r2SCAN+U gives NaCaMnO₄ (Cmcm) a calculated bandgap of 2.2 eV.

HSE gives Hf₂ZrN₄ (Pnma) a calculated bandgap of 0.6 eV.

r²SCAN gives NdPtSn (Pnma) (remark: 4f levels left out) a calculated bandgap of 0.0 eV.

HSE predicts that Pr₂VO₄(AsO₄) (I4̄m2) (remark: 4f levels left out) has a calculated bandgap of 5.1 eV.

r2SCAN+rVV10 gives AgInTeSe (I2₁2₁2₁) a calculated bandgap of 0.5 eV.

TASK predicts that Ca₃Al₂N₄ (C2/c) has a calculated bandgap of 3.7 eV.

HSE predicts that Zn₈Be₇PtS₁₆ (P1) has a calculated bandgap of 1.4 eV.

DD-RSH-CAM with spin-orbit coupling gives Zr₂TiO₆ (P2₁/c) a calculated bandgap of 5.8 eV.

r²SCAN predicts that Ca₇ZnTa₃₂O₈₈ (P312) (no spin) has a calculated bandgap of 3.9 eV.

HSE gives Ag16Sn7WSe16S8 (Pm) a calculated bandgap of 0.5 eV.

HSEsol gives KAgBiCl₅ (P1̄) (no spin) a calculated bandgap of 3.4 eV.

r2SCANh gives Sr16Ge7WO32 (P1) a calculated bandgap of 2.7 eV.

HSE predicts that K₃Ta₄O₁₂ (Im3̄m) has a calculated bandgap of 0.0 eV.

HSE gives Ag₂SnSe₂S (Cmc2₁) a calculated bandgap of 0.8 eV.

HSE predicts that La₂Be₂O₅ (C2/c) has a calculated bandgap of 5.7 eV.

G0W0 with spin-orbit coupling gives Mg2HgZnSe4 (I-42m) a calculated bandgap of 2.4 eV.

PBE0 gives ZrP₂O₇ (Pnnm) a calculated bandgap of 6.9 eV.

r²SCAN predicts that Mg3Se2S (Cc) has a calculated bandgap of 3.5 eV.

Measurements on Hg2Nb2O7 (Fd-3m) find a band gap of 1.8 eV (n-type electrode). HSE predicts that Hg₂Nb₂O₇ pyrochlore has a calculated bandgap of 2.1 eV.

HSE06+D3 gives Ag₂CdGeTe₂Se₂ (C2) a calculated bandgap of 0.9 eV.

HSE gives LiSc(SeO₄)₂ (I4̄) a calculated bandgap of 5.4 eV.

r²SCAN predicts that MgGeTeO₆ (P3̄1c) has a calculated bandgap of 3.6 eV.

HSE06 with spin-orbit coupling gives InSbSe (Pbam) a calculated bandgap of 1.1 eV.

G0W0 with spin-orbit coupling predicts that PbTi3O7 (P21/m) has a calculated bandgap of 3.7 eV.